First-principles data

Calculations on MgAg2Zn [Fm-3m] with PET-OMAD-S (machine-learned potential) yield an enthalpy of formation of -0.17 eV per atom. Calculations on B4Al2N3P3 [C222] with DFT-PBEsol yield a Debye temperature (elastic) of 904.1 K. With DFT-PBEsol, we obtain for CuBa4 [Pm-3m] an orientationally averaged unscreened plasma frequency of 1.937 eV, a bulk resistivity × MFP, directional mean of 44.08 10⁻¹⁶ Ω m², a Poisson's ratio (Voigt–Reuss–Hill average) of 0.259, a polycrystalline longitudinal elastic wave velocity v_l of 2.411 km/s, an isotropic aggregate V_S of 1.375 km/s and a Debye temperature (elastic) of 122.9 K. With DFT-r2SCAN, we obtain for ordered Sn0.5Ge0.5O2 [P21212] a cell volume per atom of 10.5 Å^3/atom.